Formula  System  Method  Remark  Result
V_O defect in amorphous In-Ga-Zn oxide, In/Ga/Zn = 1/1/2  mean value over the sites  HISS  a learned potential made the glass; not checked against measurements; in r2SCAN it would probably ionise first at most sites; a larger cell would probably lower r2SCAN's barrier at most sites  lowest single-hop barrier (charge 0, the vacancy moves) 2.09 eV
hydrogen interstitial (H_i) in a-In-Ga-Zn-O with In:Ga:Zn = 10:1:1  3-site average, 1 In around the site  HSE06  a learned potential made the glass; not checked against measurements; in r2SCAN it would probably ionise first at some sites  lowest single-hop barrier (charge -1, H moves among the metals) 0.56 eV
hydrogen substituting for oxygen (H_O) in amorphous InGaZnO4 generated with a cooling rate of 3 K/ps  mean value over the sites  HISS  a learned potential made the glass; not checked against measurements; in r2SCAN it would probably ionise first at some sites  lowest single-hop barrier (charge +1, H moves among the metals) 1.84 eV; lowest single-hop barrier (charge +1, from H on metal to a hydroxyl) 1.57 eV
interstitial H in amorphous In-Ga-O with an In/Ga atomic ratio of 1/5  mean value over the sites  HSE06 (relaxed in HSE06)  a learned potential made the glass; not checked against measurements; in r2SCAN it would probably ionise first at some sites  lowest single-hop barrier (charge -1, H moves among the metals) 0.81 eV
two H trapped at one O vacancy in amorphous In–Zn–O with an In:Zn cation ratio of 1:5  mean value over the sites  DD-PBE0  a learned potential made the glass; not checked against measurements; in r2SCAN it would probably ionise first at some sites  lowest single-hop barrier (charge 0, H moves among the metals) 0.94 eV
an O vacancy holding two H in amorphous In-Zn oxide (In:Zn = 2:1)  mean over sites  r2SCAN  a learned potential made the glass; not checked against measurements; in r2SCAN it would probably ionise first at some sites  lowest single-hop barrier (charge 0, H moves among the metals) 0.85 eV
interstitial hydrogen in amorphous Ga2O3  mean value over the sites  HSE06  a learned potential made the glass; not checked against measurements; in r2SCAN it would probably ionise first at some sites  lowest single-hop barrier (charge -1, H moves among the metals) 0.89 eV
hydrogen interstitial (H_i) in a-In-Ga-Zn-O with In:Ga:Zn = 4:1:1  mean value over the sites  r2SCAN  a learned potential made the glass; not checked against measurements  lowest single-hop barrier (charge +1, the proton moves to another O) 0.55 eV
interstitial H in amorphous In-Ga-Zn oxide (In:Ga:Zn = 3:2:1)  mean over sites  DD-PBE0  a learned potential made the glass; not checked against measurements  lowest single-hop barrier (charge +1, the proton moves to another O) 0.67 eV
V_O filled by one H in amorphous Ga-Zn-O, Ga:Zn = 2:1  mean value over the sites  DD-PBE0  a learned potential made the glass; not checked against measurements  lowest single-hop barrier (charge +1, from H on metal to a hydroxyl) 1.46 eV; lowest single-hop barrier (charge +1, H moves among the metals) 1.91 eV
V_O-2H complex in a-InGaZnO with In:Ga:Zn = 1:1:4  mean value over the sites  HSE06 (relaxed in HSE06)  a learned potential made the glass; not checked against measurements; a larger cell would probably lower r2SCAN's barrier at some sites  lowest single-hop barrier (charge 0, from two H on metals to H2) 1.64 eV
interstitial H in amorphous Ga-Zn-O with an Ga/Zn atomic ratio of 1/2  mean value over the sites  HSE06 (relaxed in HSE06)  a learned potential made the glass; not checked against measurements; in r2SCAN it would probably ionise first at some sites  lowest single-hop barrier (charge -1, H moves among the metals) 0.82 eV
single hydrogen atom at an oxygen vacancy site in amorphous In-Ga-Zn oxide, cation ratio In:Ga:Zn = 4:2:3  mean value over the sites  HISS  a learned potential made the glass; not checked against measurements; in r2SCAN it would probably ionise first at some sites  lowest single-hop barrier (charge +1, from H on metal to a hydroxyl) 1.47 eV; lowest single-hop barrier (charge +1, H moves among the metals) 1.88 eV
hydrogen interstitial (H_i) in a-In-Ga-Zn-O with In:Ga:Zn = 2:3:1  mean for 3 sites with 1 indium and 2 gallium next to the hydroxyl oxygen  HSE06  a learned potential made the glass; not checked against measurements  lowest single-hop barrier (charge +1, the proton moves to another O) 0.49 eV
an O vacancy in amorphous In-Ga-Zn oxide (In:Ga:Zn = 1:2:1)  mean over sites  DD-PBE0  a learned potential made the glass; not checked against measurements; in r2SCAN it would probably ionise first at most sites; a larger cell would probably lower r2SCAN's barrier at some sites  lowest single-hop barrier (charge 0, the vacancy moves) 1.88 eV
V_O filled by one H in amorphous In-Zn-O, In:Zn = 5:1  mean value over the sites  r2SCAN  a learned potential made the glass; not checked against measurements; only 10 of 21 sites gave a value; in r2SCAN it would probably ionise first at most sites  lowest single-hop barrier (charge +1, H moves among the metals) 1.53 eV
V_O filled by one H in amorphous Ga-Zn-O, Ga:Zn = 1:5  mean value over the sites  DD-PBE0  a learned potential made the glass; not checked against measurements  lowest single-hop barrier (charge +1, from H on metal to a hydroxyl) 1.43 eV; lowest single-hop barrier (charge +1, H moves among the metals) 1.53 eV
an O vacancy holding one H in amorphous In-Zn oxide (In:Zn = 1:3)  mean over sites  HSE06 (relaxed in HSE06)  a learned potential made the glass; not checked against measurements; in r2SCAN it would probably ionise first at some sites  lowest single-hop barrier (charge +1, from H on metal to a hydroxyl) 1.23 eV
an O vacancy holding two H in amorphous In-Ga-Zn oxide (In:Ga:Zn = 1:3:2)  mean over sites  HSE06  a learned potential made the glass; not checked against measurements  lowest single-hop barrier (charge 0, H moves among the metals) 0.69 eV; lowest single-hop barrier (charge 0, from two H on metals to H2) 1.41 eV; lowest single-hop barrier (charge 0, from two H on metals to one H on metal and a hydroxyl) 1.48 eV
interstitial H in amorphous In-Ga-O with an In/Ga atomic ratio of 1/1  5-site average, 2 In around the site  HSE06  a learned potential made the glass; not checked against measurements; in r2SCAN it would probably ionise first at some sites  lowest single-hop barrier (charge -1, H moves among the metals) 1.03 eV
two H trapped at one O vacancy in amorphous Ga–Zn–O with an Ga:Zn cation ratio of 1:1  mean value over the sites  r2SCAN  a learned potential made the glass; not checked against measurements  lowest single-hop barrier (charge 0, H moves among the metals) 1.01 eV; lowest single-hop barrier (charge 0, from two H on metals to H2) 1.36 eV; lowest single-hop barrier (charge 0, from two H on metals to one H on metal and a hydroxyl) 1.53 eV
interstitial H in amorphous In-Zn oxide (In:Zn = 1:2)  mean over sites  DD-PBE0  a learned potential made the glass; not checked against measurements; in r2SCAN it would probably ionise first at some sites; a larger cell would probably lower r2SCAN's barrier at some sites  lowest single-hop barrier (charge -1, H moves among the metals) 0.70 eV
two H trapped at one O vacancy in amorphous In–Ga–O with an In:Ga cation ratio of 3:1  mean value over the sites  HISS  a learned potential made the glass; not checked against measurements; in r2SCAN it would probably ionise first at some sites; a larger cell would probably lower r2SCAN's barrier at most sites  lowest single-hop barrier (charge 0, from two H on metals to one H on metal and a hydroxyl) 1.40 eV
H2 molecule at an interstitial site in amorphous InGaZnO with an In:Ga:Zn ratio of 2:1:2  averaged over sites bordering voids  DD-PBE0  a learned potential made the glass; not checked against measurements  lowest single-hop barrier (charge 0, from H2 to one H on metal and a hydroxyl) 0.42 eV; lowest single-hop barrier (charge 0, H2 moves to another place) 0.73 eV
H2 molecule at an interstitial site in amorphous InGaZnO with an In:Ga:Zn ratio of 5:1:3  averaged over sites bordering voids  r2SCAN  a learned potential made the glass; not checked against measurements  lowest single-hop barrier (charge 0, from H2 to one H on metal and a hydroxyl) 0.42 eV; lowest single-hop barrier (charge 0, H2 moves to another place) 1.23 eV
V_O filled by one H in amorphous Ga-Zn-O, Ga:Zn = 5:1  mean value over the sites  HSE06 (relaxed in HSE06)  a learned potential made the glass; not checked against measurements  lowest single-hop barrier (charge +1, from H on metal to a hydroxyl) 1.25 eV; lowest single-hop barrier (charge +1, H moves among the metals) 1.54 eV
an O vacancy holding one H in amorphous In-Ga-Zn oxide (In:Ga:Zn = 3:1:2)  mean over sites  HSE06 (relaxed in HSE06)  a learned potential made the glass; not checked against measurements; in r2SCAN it would probably ionise first at some sites  lowest single-hop barrier (charge +1, from H on metal to a hydroxyl) 1.26 eV; lowest single-hop barrier (charge +1, H moves among the metals) 1.55 eV